First-principles data

- amorphous mixed oxide of indium, gallium and zinc in the atomic proportions 2:1:1, O atom (bonded to 2 In and 1 Ga; 3.86 Å from the defect) at interstitial H (charge +1; as a hydroxyl; nearest metals Ga at 2.3 Å, Zn at 2.5 Å, In at 2.7 Å, Ga at 2.7 Å and Zn at 2.8 Å): r²SCAN (remark: not checked against measurements; a learned potential made the glass; without the cell's charged background, about 0.2 eV higher per unit of positive charge; with the core hole its sign may differ) initial-state O 1s binding energy relative to the average for oxygen in the defect-free film 0.36 eV, defect-induced initial-state shift in the O 1s binding energy of the same atom 0.33 eV
- amorphous mixed oxide of indium, gallium and zinc in the atomic proportions 10:1:1, O atom (neighbours In at 2.08 Å (which has 5 O), In at 2.17 Å (5 O), In at 2.31 Å (6 O), In at 2.42 Å (6 O); 2.47 Å from the defect) at an O vacancy (charge +2; the missing O was bonded to 4 In; nearest metals In at 2.3 Å, In at 2.4 Å, In at 2.4 Å, In at 2.8 Å and In at 3.4 Å): r²SCAN (remark: not checked against measurements; a learned potential made the glass; without the cell's charged background, about 0.2 eV higher per unit of positive charge; with the core hole its sign may differ) initial-state O 1s binding energy relative to the average for oxygen in the defect-free film 0.19 eV, defect-induced initial-state shift in the O 1s binding energy of the same atom 0.52 eV
- amorphous mixed oxide of indium, gallium and zinc in the atomic proportions 1:4:1, O atom (bonded to 2 In and 1 Ga; 2.87 Å from the defect) at interstitial H (charge -1; as a hydroxyl; nearest metals Ga at 2.6 Å, In at 2.7 Å, In at 2.8 Å, In at 2.9 Å and Zn at 2.9 Å): r²SCAN (remark: not checked against measurements; a learned potential made the glass; metals trap two of the electrons, and in HSE06 such forms are almost never as stable as charge +1; includes a lasting rearrangement of the glass; without the cell's charged background, about 0.2 eV higher per unit of positive charge; with the core hole its sign may differ) initial-state O 1s binding energy relative to the average for oxygen in the defect-free film -0.76 eV, defect-induced initial-state shift in the O 1s binding energy of the same atom -0.43 eV
- InGaZnO4 in a low-density amorphous state at 5.53 g/cm³, O atom (bonded to 1 In, 1 Ga and 1 Zn; 2.75 Å from the defect) at interstitial H (charge +1; as a hydroxyl; nearest metals In at 2.6 Å, Ga at 2.6 Å, In at 3.0 Å, Ga at 3.0 Å and Zn at 3.5 Å): r²SCAN (remark: not checked against measurements; a learned potential made the glass; includes a lasting rearrangement of the glass; without the cell's charged background, about 0.2 eV higher per unit of positive charge; with the core hole its sign may differ) initial-state O 1s binding energy relative to the average for oxygen in the defect-free film 0.05 eV, defect-induced initial-state shift in the O 1s binding energy of the same atom 0.18 eV
- a-GaZnO (Ga:Zn = 5:1), O atom (bonded to 3 Ga; 3.15 Å from the defect) at an O vacancy holding two H (charge +2; as one H on metal and a hydroxyl; the missing O was bonded to 3 Ga; nearest metals Ga at 1.8 Å, Ga at 1.9 Å, Ga at 2.2 Å, Ga at 3.4 Å and Ga at 3.7 Å): r²SCAN (remark: not checked against measurements; a learned potential made the glass; without the cell's charged background, about 0.2 eV higher per unit of positive charge; with the core hole its sign may differ) initial-state O 1s binding energy relative to the average for oxygen in the defect-free film 0.67 eV, defect-induced initial-state shift in the O 1s binding energy of the same atom 0.18 eV
- amorphous In-Ga-Zn oxide (In:Ga:Zn = 3:1:2), O atom (bonded to 2 In and 1 Ga; 2.63 Å from the defect) at an O vacancy holding one H (charge +1; as H on metal; the missing O was bonded to 3 In and 1 Zn; nearest metals Zn at 1.8 Å, In at 2.1 Å, In at 2.5 Å, In at 2.6 Å and Zn at 3.6 Å): r²SCAN (remark: not checked against measurements; a learned potential made the glass; without the cell's charged background, about 0.2 eV higher per unit of positive charge; with the core hole its sign may differ) initial-state O 1s binding energy relative to the average for oxygen in the defect-free film 0.12 eV, defect-induced initial-state shift in the O 1s binding energy of the same atom 0.33 eV
- a-InZnO (In:Zn = 1:3), O atom (neighbours Zn at 1.90 Å (which has 4 O), Zn at 1.92 Å (4 O), Zn at 2.01 Å (4 O), In at 2.36 Å (6 O); H at 2.27 Å; 2.27 Å from the defect) at interstitial H (charge -1; as H on metal; nearest metals Zn at 1.6 Å, Zn at 1.7 Å, In at 2.7 Å, Zn at 2.7 Å and In at 2.8 Å): r²SCAN (remark: not checked against measurements; a learned potential made the glass; usually not the lowest form at this charge; without the cell's charged background, about 0.2 eV higher per unit of positive charge; with the core hole its sign may differ) initial-state O 1s binding energy relative to the average for oxygen in the defect-free film -0.24 eV, defect-induced initial-state shift in the O 1s binding energy of the same atom -0.39 eV
- amorphous mixed oxide of indium, gallium and zinc in the atomic proportions 1:1:2, O atom (bonded to 1 In, 1 Ga and 2 Zn; 3.51 Å from the defect) at interstitial H (charge -1; as a hydroxyl; nearest metals Zn at 2.4 Å, Zn at 2.5 Å, Zn at 2.6 Å, In at 2.8 Å and Zn at 3.1 Å): r²SCAN (remark: not checked against measurements; a learned potential made the glass; it may ionize in a larger cell; metals trap two of the electrons, and in HSE06 such forms are almost never as stable as charge +1; without the cell's charged background, about 0.2 eV higher per unit of positive charge; with the core hole its sign may differ) initial-state O 1s binding energy relative to the average for oxygen in the defect-free film 0.52 eV, defect-induced initial-state shift in the O 1s binding energy of the same atom -0.10 eV
- a-InZnO (In:Zn = 1:1), O atom (bonded to 3 In and 1 Zn; 3.24 Å from the defect) at an O vacancy (charge 0; the missing O was bonded to 1 In and 3 Zn; nearest metals Zn at 1.5 Å, Zn at 1.7 Å, Zn at 1.7 Å, Zn at 2.7 Å and In at 3.0 Å): r²SCAN (remark: not checked against measurements; a learned potential made the glass; it may ionize in a larger cell; includes a lasting rearrangement of the glass; with the core hole its sign may differ) initial-state O 1s binding energy relative to the average for oxygen in the defect-free film 0.28 eV, defect-induced initial-state shift in the O 1s binding energy of the same atom -0.13 eV
- a-InZnO (In:Zn = 1:5), O atom (bonded to 4 Zn; 2.90 Å from the defect) at an O vacancy (charge 0; the missing O was bonded to 1 In and 3 Zn; nearest metals Zn at 1.6 Å, Zn at 1.7 Å, In at 2.2 Å, Zn at 2.6 Å and Zn at 3.1 Å): r²SCAN (remark: not checked against measurements; a learned potential made the glass; with the core hole its sign may differ) initial-state O 1s binding energy relative to the average for oxygen in the defect-free film -0.24 eV, defect-induced initial-state shift in the O 1s binding energy of the same atom 0.02 eV
- amorphous mixed oxide of indium, gallium and zinc in the atomic proportions 2:1:2, O atom (bonded to 3 In and 1 Zn; 3.09 Å from the defect) at an O vacancy holding one H (charge +1; as H on metal; the missing O was bonded to 3 In and 1 Ga; nearest metals Ga at 1.9 Å, In at 2.2 Å, In at 2.4 Å, In at 2.5 Å and Ga at 3.4 Å): r²SCAN (remark: not checked against measurements; a learned potential made the glass; without the cell's charged background, about 0.2 eV higher per unit of positive charge; with the core hole its sign may differ) initial-state O 1s binding energy relative to the average for oxygen in the defect-free film 0.23 eV, defect-induced initial-state shift in the O 1s binding energy of the same atom 0.12 eV
- amorphous mixed oxide of indium, gallium and zinc in the atomic proportions 3:2:1, O atom (bonded to 2 In and 2 Zn; to 2 In and 1 Zn without the defect; 2.56 Å from the defect) at interstitial H (charge -1; as H on metal; nearest metals In at 1.9 Å, In at 2.0 Å, Ga at 2.8 Å, Ga at 3.0 Å and In at 3.5 Å): r²SCAN (remark: not checked against measurements; a learned potential made the glass; the structure isn't a minimum in HSE06; usually not the lowest form at this charge; without the cell's charged background, about 0.2 eV higher per unit of positive charge; with the core hole its sign may differ) initial-state O 1s binding energy relative to the average for oxygen in the defect-free film -0.47 eV, defect-induced initial-state shift in the O 1s binding energy of the same atom -0.18 eV
- amorphous In-Ga-Zn oxide (In:Ga:Zn = 1:3:2), O atom (bonded to 1 In and 2 Ga; 2.75 Å from the defect) at an O vacancy holding one H (charge +1; as H on metal; the missing O was bonded to 3 Ga and 1 Zn; nearest metals Ga at 1.8 Å, Ga at 2.2 Å, Ga at 2.3 Å, Zn at 2.3 Å and Ga at 2.9 Å): r²SCAN (remark: not checked against measurements; a learned potential made the glass; without the cell's charged background, about 0.2 eV higher per unit of positive charge; with the core hole its sign may differ) initial-state O 1s binding energy relative to the average for oxygen in the defect-free film 0.36 eV, defect-induced initial-state shift in the O 1s binding energy of the same atom 0.10 eV
- amorphous mixed oxide of indium, gallium and zinc in the atomic proportions 5:1:3, O atom (bonded to 2 In, 1 Ga and 1 Zn; 3.29 Å from the defect) at an O vacancy (charge 0; the missing O was bonded to 2 In, 1 Ga and 1 Zn; nearest metals Ga at 1.7 Å, Zn at 1.7 Å, In at 2.5 Å, In at 3.0 Å and Ga at 3.5 Å): r²SCAN (remark: not checked against measurements; a learned potential made the glass; with the core hole its sign may differ) initial-state O 1s binding energy relative to the average for oxygen in the defect-free film 0.08 eV, defect-induced initial-state shift in the O 1s binding energy of the same atom -0.18 eV
- amorphous Ga2O3 (a-Ga2O3), O atom (bonded to 3 Ga; 3.76 Å from the defect) at an O vacancy holding one H (charge +1; as H on metal; the missing O was bonded to 4 Ga; nearest metals Ga at 1.8 Å, Ga at 2.1 Å, Ga at 2.2 Å, Ga at 2.3 Å and Ga at 3.4 Å): r²SCAN (remark: not checked against measurements; a learned potential made the glass; without the cell's charged background, about 0.2 eV higher per unit of positive charge; with the core hole its sign may differ) initial-state O 1s binding energy relative to the average for oxygen in the defect-free film -0.30 eV, defect-induced initial-state shift in the O 1s binding energy of the same atom 0.07 eV
- amorphous mixed oxide of indium, gallium and zinc in the atomic proportions 4:2:3, O atom (bonded to 2 In, 1 Ga and 1 Zn; 3.48 Å from the defect) at interstitial H (charge +1; as a hydroxyl; nearest metals Ga at 2.3 Å, Zn at 2.4 Å, Ga at 2.8 Å, In at 3.1 Å and Zn at 3.2 Å): r²SCAN (remark: not checked against measurements; a learned potential made the glass; without the cell's charged background, about 0.2 eV higher per unit of positive charge; with the core hole its sign may differ) initial-state O 1s binding energy relative to the average for oxygen in the defect-free film 0.29 eV, defect-induced initial-state shift in the O 1s binding energy of the same atom 0.04 eV
- amorphous In-Ga-Zn oxide (In:Ga:Zn = 2:1:3), O atom (bonded to 2 In, 1 Ga and 1 Zn; 3.89 Å from the defect) at interstitial H (charge +1; as a hydroxyl; nearest metals Ga at 2.4 Å, In at 2.6 Å, In at 2.7 Å, In at 2.8 Å and In at 3.1 Å): r²SCAN (remark: not checked against measurements; a learned potential made the glass; without the cell's charged background, about 0.2 eV higher per unit of positive charge; with the core hole its sign may differ) initial-state O 1s binding energy relative to the average for oxygen in the defect-free film 0.06 eV, defect-induced initial-state shift in the O 1s binding energy of the same atom 0.03 eV
- amorphous In2O3 (a-In2O3), O atom (bonded to 4 In; 3.60 Å from the defect) at interstitial H (charge +1; as a hydroxyl; nearest metals In at 2.5 Å, In at 2.5 Å, In at 2.7 Å, In at 2.8 Å and In at 2.9 Å): r²SCAN (remark: not checked against measurements; a learned potential made the glass; without the cell's charged background, about 0.2 eV higher per unit of positive charge; with the core hole its sign may differ) initial-state O 1s binding energy relative to the average for oxygen in the defect-free film -0.02 eV, defect-induced initial-state shift in the O 1s binding energy of the same atom 0.13 eV
- amorphous In-Ga-Zn oxide (In:Ga:Zn = 4:1:1), O atom (bonded to 3 In and 1 Zn; 2.46 Å from the defect) at an O vacancy holding two H (charge +2; as one H on metal and a hydroxyl; the missing O was bonded to 3 In and 1 Ga; nearest metals In at 2.2 Å, In at 2.2 Å, In at 2.3 Å, Ga at 2.4 Å and In at 3.1 Å): r²SCAN (remark: not checked against measurements; a learned potential made the glass; without the cell's charged background, about 0.2 eV higher per unit of positive charge; with the core hole its sign may differ) initial-state O 1s binding energy relative to the average for oxygen in the defect-free film 0.28 eV, defect-induced initial-state shift in the O 1s binding energy of the same atom 0.05 eV
- a-InGaO (In:Ga = 3:1), O atom (bonded to 3 In; to 4 In without the defect; 3.12 Å from the defect) at interstitial H (charge -1; as H on metal; nearest metals In at 1.7 Å, Ga at 2.3 Å, In at 3.0 Å, Ga at 3.2 Å and Ga at 3.2 Å): r²SCAN (remark: not checked against measurements; a learned potential made the glass; the structure isn't a minimum in HSE06; usually not the lowest form at this charge; includes a lasting rearrangement of the glass; without the cell's charged background, about 0.2 eV higher per unit of positive charge; with the core hole its sign may differ) initial-state O 1s binding energy relative to the average for oxygen in the defect-free film -0.21 eV, defect-induced initial-state shift in the O 1s binding energy of the same atom -0.39 eV
- a-GaZnO (Ga:Zn = 2:1), O atom (bonded to 3 Ga; 2.10 Å from the defect) at an O vacancy holding two H (charge +2; as one H on metal and a hydroxyl; the missing O was bonded to 3 Ga; nearest metals Ga at 1.6 Å, Ga at 2.0 Å, Ga at 2.7 Å, Ga at 3.4 Å and Ga at 3.4 Å): r²SCAN (remark: not checked against measurements; a learned potential made the glass; includes a lasting rearrangement of the glass; without the cell's charged background, about 0.2 eV higher per unit of positive charge; with the core hole its sign may differ) initial-state O 1s binding energy relative to the average for oxygen in the defect-free film 0.46 eV, defect-induced initial-state shift in the O 1s binding energy of the same atom -0.27 eV
- amorphous mixed oxide of indium, gallium and zinc in the atomic proportions 1:3:6, O atom (bonded to 2 In and 1 Ga; 3.92 Å from the defect) at an O vacancy (charge +2; the missing O was bonded to 1 In and 3 Zn; nearest metals Zn at 2.2 Å, In at 2.4 Å, Zn at 2.8 Å, Ga at 3.0 Å and Zn at 3.0 Å): r²SCAN (remark: not checked against measurements; a learned potential made the glass; without the cell's charged background, about 0.2 eV higher per unit of positive charge; with the core hole its sign may differ) initial-state O 1s binding energy relative to the average for oxygen in the defect-free film -0.15 eV, defect-induced initial-state shift in the O 1s binding energy of the same atom 0.22 eV
- amorphous In-Ga-Zn oxide (In:Ga:Zn = 1:2:1), O atom (bonded to 1 Ga and 2 Zn; 3.49 Å from the defect) at an O vacancy (charge 0; the missing O was bonded to 1 In, 2 Ga and 1 Zn; nearest metals Ga at 1.6 Å, In at 1.6 Å, Zn at 1.9 Å, Ga at 3.2 Å and Ga at 3.2 Å): r²SCAN (remark: not checked against measurements; a learned potential made the glass; includes a lasting rearrangement of the glass; with the core hole its sign may differ) initial-state O 1s binding energy relative to the average for oxygen in the defect-free film -0.20 eV, defect-induced initial-state shift in the O 1s binding energy of the same atom 0.16 eV
- amorphous In-Ga-Zn oxide (In:Ga:Zn = 2:3:1), O atom (bonded to 2 Ga; 1.95 Å from the defect) at interstitial H (charge +1; as a hydroxyl; nearest metals Ga at 2.6 Å, Zn at 2.6 Å, Ga at 2.6 Å, Ga at 2.9 Å and Ga at 3.3 Å): r²SCAN (remark: not checked against measurements; a learned potential made the glass; without the cell's charged background, about 0.2 eV higher per unit of positive charge; with the core hole its sign may differ) initial-state O 1s binding energy relative to the average for oxygen in the defect-free film -0.16 eV, defect-induced initial-state shift in the O 1s binding energy of the same atom 0.56 eV